Simulation summary

NiV₂O₆ (C2/c), start: r²SCAN
functional: spin-polarised G0W0 from r2SCAN
G0W0 quasiparticle energy of the lowest unoccupied d level measured from EC (r2SCAN start): 0.00 eV

Ni9V2O12 (C2/m), start: r²SCAN
functional: spin-polarised G0W0 from r2SCAN
G0W0 quasiparticle energy of the lowest unoccupied d level measured from EC (r2SCAN start): 0.00 eV